Calculated properties

Q: What does one-shot HSE06 on r2SCAN+rVV10 orbitals and geometries give for a freestanding (100)-oriented ZrO₂ thin film 6 cation layers thick, cut from the ferroelectric orthorhombic Pca2_1 phase (polar axis c, 1×2 cell, bare, doped with 2 Lu for Zr and 1 O vacancy per 51 Å² cell, dopants in the outermost cation layer) (remark: not checked against measurements; the doped film is only metastable)?
A: The solution energy (taking up bixbyite Lu2O3 and giving off monoclinic ZrO2) is 0.285 eV per Lu.